r2SCAN+rVV10 run on bare W(110) surface, reaction SiH3(NSi2H6) → SiH2(NSi2H6)* + H* at a full inhibitor layer of (dimethylamino)trimethylsilane (bound by SiMe3(NMe2) → SiC5H14N* + ½ H2; 2.0 per nm²), 1.48 nm² cell (remark: the inhibitors move aside, over an unknown barrier) finished: Bader partial charge on the reacting W atom in the transition-state structure = 0.22 e, Bader partial charge on the reacting Si atom in the transition-state structure = 1.50 e, Bader partial charge on the reacting H atom in the transition-state structure = -0.45 e